DFT results

Cs3Ca2Cl7 (I4/mmm) | r2SCAN meta-GGA | E_form -2.56 eV per atom